DFT results

| Crystal | Space group | System | Functional | out-of-plane strain normal to (110) [%] |
|---|---|---|---|---|
| RuSn₂ | I4/mcm | under biaxial strain of -1% in the (110) plane | r2SCAN | 0.740 |
| LaNiPdAs2 | I-4m2 | +1% biaxial strain in the (110) plane | PBEsol | -1.048 |
| MnZn₃Te₄ | P4̄2m | under biaxial strain of +1.6% in the (110) plane | HSE06 | -1.169 |
| Cr₃WSb₈ | P422 | under biaxial strain of -1.2% in the (110) plane | r2SCAN | 0.674 |